Calculated properties

* reaction Al(acac)(CH3)* → Al(CH3)* + acac* on Al/Cu-terminated η2-CuAl(001) (axes b < c < a), acac: acetylacetonate: rev-vdW-DF2 (remark: this method puts whole depositions too far uphill) reaction energy for separately adsorbed reactants and products 1.27 eV
* thermal ALD of Pt on Pt(111) from Pt(MeCp)(CH3)3, then O2, then H2, doses: 10 Pa for 2 s then 100 Pa for 10 s then 100 Pa for 10 s, with 5 s purges: a mean-field microkinetic model on RPBE//rev-vdW-DF2 (worse than guessing on published processes) (remark: this model missed its lab check; the model has no sink for the precursor's carbon, so any that stays limits growth; no growth of Pt; that may be false, as this functional puts deposition too far uphill) net Pt GPC at 100 °C 0.00 atoms/nm², net Pt GPC at 200 °C 0.00 atoms/nm², net Pt GPC at 300 °C -0.035 atoms/nm²
* aqueous-phase Si-H cleavage reaction between HF and the SiH(SiH3)2-H cluster representing silicon, extra explicit waters: 2, etchant: 1 M, mechanism: associative: ωB97M-V/C-PCM//B3LYP-D4 (remark: this method missed its lab check) Gibbs free energy barrier at 25 °C (largest rise from the reactants or any preceding minimum) 139.7 kJ mol⁻¹, base-10 logarithm of the per-bond Eyring rate in s⁻¹ at 25 °C and an etchant concentration of 1 mol L⁻¹ -11.7
* single Br-for-Ti substitution 5.1 Å under the mixed Si–Ti termination of TiSi(210), cell axes ordered b < c < a: rev-vdW-DF2 height h of Br above the top atoms of the bare surface -5.53 Å, Br offset from the lattice site 0.77 Å, d_min(Br–Si) 2.29 Å, d_min(Br–Ti) 2.61 Å, partial charge on Br from Bader analysis -0.75 e, Δr_max (host atoms) 0.45 Å
* clean Ge(001)-2×1, reaction GeH3C4H9(g) → GeH2C4H9* + H* (dissociative adsorption) at neighbouring atoms of two dimers in one row (bare Ge and bare Ge), 2.56 nm² cell: rev-vdW-DF2//r2SCAN+rVV10 (remark: r2SCAN+rVV10 missed its lab check on barriers; a state with two lone dangling bonds may have a lower, spin-polarized form) surface reaction barrier from the adsorbed reactant, E_act 0.57 eV, ΔE_TS with reactants at infinite separation as reference -0.02 eV, E_a,rev 1.36 eV, E_a,overall (largest energy increase from any state to a later one) 0.57 eV
* monoclinic HfO2, Li(i)-Ba(Hf) complex, defect charge 0, electron spin 1/2, point symmetry ~C1: r2SCAN on HSE06 geometries (remark: this charge is never the stable one) total spin population on the Ba atoms 0.01 electrons, total spin population on the Hf atoms -0.02 electrons, total spin population on the Li atoms 0.00 electrons, total spin population on the O atoms 1.01 electrons
* adsorbed aluminum cluster of 6 atoms on clean GaN(10-10), best structure from the search, no reaction with the substrate: PBEsol (remark: the same calculation in r2SCAN+rVV10 missed its lab check; the intact adatom is only metastable; a larger cell may hold a lower, longer shape; the flat form isn't level) island binding energy per atom with respect to well-separated adatoms (> 0 if bound) 0.78 eV, E_(N−1) + E_1 − E_N (adsorbed clusters and isolated adatom) 0.95 eV
* alpha-quartz SiO2 (space group No. 154), Na(i)-Ga(Si) complex, charge +1, spin 1/2, about C1 symmetry, nucleus: O with 2 Si at 1.59 to 1.62 Å, 2.61 Å from the atom with the most spin: HSE06 (remark: HSE06, which gave the structure, may spread the hole too far) a_iso(¹⁷O) -0.83 MHz, anisotropic ¹⁷O hyperfine coupling constant b (A∥ = a + 2b) -5.00 MHz, e²qQ/h for ¹⁷O -5.22 MHz, electric field gradient asymmetry parameter 0.20, site spin magnetisation (Voronoi-cell integration) 0.025 electrons, integrated p spin density inside the atomic PAW sphere 0.023 electrons
* bixbyite In2O3, W(In)-N(O) complex, energetically preferred configuration in each charge state: HSE06 (remark: the pair may not be bound; not checked against measurements) lowest eigenvalue of the elastic dipole tensor in charge state +4, with the Fermi level at the VBM (positive for lattice expansion) 5.4 eV, median eigenvalue of P_ij for q = +4 and E_F = E_v (positive = lattice expansion) 10.7 eV, largest elastic dipole eigenvalue at charge +4, Fermi energy at the valence-band maximum (positive if the lattice expands) 11.7 eV
* clean (111) surface of copper, Co atom (in C6H5CoO; bonded to 6 C, and to 3 Cu of the surface) of the adsorbed product of the step CoCp(CO)2 → Co(C5H5)(CO)* + CO*, θ = 1.14 nm⁻²: r2SCAN on r2SCAN+rVV10 geometries (remark: not fully relaxed in its magnetic state; the product may have lower forms) Bader atomic charge q(Co) in the electronic ground state 0.42 e, QTAIM charge of Co in the presence of the core hole, including the hole's charge 0.31 e, ΔN_Bader of the adsorbate (core-hole state minus ground state, overestimates charge transfer) 1.00
* a-Al2O3 on a-InGaZnO4, added N atom (bonded to 1 N at 1.08 Å and 1 Al at 2.05 Å with an angle of 171°; 0.4 Å into the amorphous Al2O3 from the interface) at an O vacancy with 2 N in place of 2 O beside it (charge +6; 0.1 Å into the amorphous Al2O3 from the interface) in a stack: HSE06 (remark: one small model of the interface; includes a wider rearrangement of the stack; an unsure alignment; atoms move off their sites) N IAO charge (ground state) 0.09 e
* HfF4 (bulk) (space group C2/c), etch reaction HfF4(s) + 3 iPrOH(g) → HfF(OiPr)3(g) + 3 HF(g): ωB97M-V//r2SCAN+rVV10 (remark: only r2SCAN+rVV10 has a lab check's verdict) overall ΔE per removed atom 3.89 eV
* EtOH adsorbed on fluorinated rutile GeO2(110), with 5.6 terminal F and 5.6 bridging F per nm², 0.93 intact molecules per nm²: rev-vdW-DF2//r2SCAN+rVV10 (remark: not checked against measurements; the gap nearly closes, so it's sensitive to the cell and method; depends on the slab's thickness) adsorption energy, negative when adsorption is favourable -0.46 eV
* surface reaction CH3CHCHC* → CH3CCHC* + H* over θ-CuAl2(101) (Al/Cu termination): harmonic transition-state theory on RPBE//rev-vdW-DF2 (remark: the surface itself rearranges) 200 °C forward rate constant, log10(k/s⁻¹) 2.4, 300 °C forward rate constant, log10(k/s⁻¹) 4.4, 400 °C forward rate constant, log10(k/s⁻¹) 5.7, common logarithm of the rate constant of the back reaction in s⁻¹ per site, at 300 °C and unit coverages 5.0
* amorphous In-Ga oxide (In:Ga = 1:2), Ga atom (bonded to 5 O; 2.46 Å from the defect) at interstitial H (charge -1; as H on metal; nearest metals Ga at 1.7 Å, In at 2.1 Å, Ga at 2.5 Å, Ga at 3.1 Å and Ga at 3.4 Å): r²SCAN (remark: not checked against measurements; a learned potential made the glass; usually not the lowest form at this charge; without the cell's charged background, about 0.2 eV higher per unit of positive charge; with the core hole its sign may differ) initial-state contribution to the Ga 1s binding energy shift from the average over Ga atoms in the defect-free film -0.36 eV, Ga 1s binding energy shift in the initial-state approximation, relative to the same atom without the defect -0.01 eV
* CHCHO* → HCO* + CH* on Ir(100): RPBE//rev-vdW-DF2 energy barrier for the surface reaction from the adsorbed initial state 0.88 eV
* wurtzite ZnO (space group P63mc), Ag on Zn's site next to Si on Zn's site, charge +2, C1 symmetry, local vibrational mode: the 4th highest of 4, mostly of atoms other than the defect's Si: r²SCAN (remark: its lab check passed, but had no case like this) ²⁸Si→³⁰Si isotope shift of the harmonic frequency for the defect's Si atom -0.9 cm^-1
* amorphous 3:2:1 indium-gallium-zinc oxide, Zn atom (bonded to 4 O; 2.64 Å from the defect) at interstitial H (charge -1; as a hydroxyl; nearest metals Ga at 2.5 Å, In at 2.6 Å, Zn at 2.6 Å, Zn at 3.0 Å and In at 3.1 Å): r²SCAN (remark: not checked against measurements; a learned potential made the glass; it may ionize in a larger cell; metals trap two of the electrons, and in HSE06 such forms are almost never as stable as charge +1; includes a lasting rearrangement of the glass; without the cell's charged background, about 0.2 eV higher per unit of positive charge; with the core hole its sign may differ) initial-state contribution to the Zn 1s binding energy shift from the average over Zn atoms in the defect-free film 0.02 eV, Zn 1s binding energy shift in the initial-state approximation, relative to the same atom without the defect 0.12 eV
* reaction Mo((CH3)3CN)2Cl2* → Mo((CH3)3CN)2Cl* + Cl* on Mo(110) precovered with 6.8 Cl per nm², supercell area of 1.75 nm²: r2SCAN+rVV10//rev-vdW-DF2 (remark: the same calculation in rev-vdW-DF2 missed its lab check on clean surfaces' barriers; an earlier saddle may be higher) apparent activation barrier, referenced to the gas-phase reactant -2.00 eV
* amorphous 1:3:6 indium-gallium-zinc oxide, Ga atom (bonded to 4 O; 3.95 Å from the defect) at interstitial H (charge -1; as a hydroxyl; nearest metals Zn at 2.4 Å, In at 2.6 Å, Ga at 2.6 Å, Ga at 2.6 Å and Zn at 2.7 Å): HSE06 on r2SCAN geometries (remark: such values missed their lab check; a learned potential made the glass; metals trap two of the electrons, and in HSE06 such forms are almost never as stable as charge +1) C_Q (e²qQ/h) of ⁷¹Ga 16.6 MHz
* the reactant complex of the gas-phase protolysis MoO(CH3O)3Cl + CH3OH → MoO(CH3O)4 + HCl, singlet: PBE0-D3(BJ)//ωB97X-D3(BJ) (remark: not checked against measurements) H_rel (298 K, separated reactants as zero) -46.8 kJ mol⁻¹
* the aqueous equilibrium [Al(C6H4O2)2(H2O)2]⁻ + C6H4O2²⁻ ⇌ [Al(C6H4O2)3]³⁻ + 2 H2O, ligand, in any protonation state: catecholate: ωB97M-V/C-PCM//B3LYP-D4 with no outer waters (remark: the same calculation in ωB97M-V/SMD missed its lab check) log10 of the complex formation constant at 25 °C 24.7
* NbN (space group No. 187), Y(Nb), chemical-potential range limited by precipitation of the pure elements or by vacancies forming spontaneously, without other compounds as competing phases: PBEsol on r2SCAN geometries (remark: not checked against measurements) heat of solution of bulk yttrium at the Nb-rich limit 1.20 eV, heat of solution of bulk yttrium at the N-rich limit -1.46 eV
* atomic Si adsorbed on Si-terminated MnP-type RhSi(011) (axes b < a < c) precovered with 13.9 F per nm², supercell area of 1.58 nm²: r2SCAN+rVV10//rev-vdW-DF2 (remark: the same calculation in rev-vdW-DF2 missed its lab check on clean surfaces; the surface itself rearranges; the layer rearranges into a lower form than its reference; the layer has a lower arrangement that the search missed; the search may have missed a lower arrangement of the layer; may include a further rebuilding of the surface; the layer is metastable) formation energy referenced to gas-phase SiH4 and H2 -0.22 eV, coverage-induced change in adsorption energy from the clean surface (positive if weaker) 0.24 eV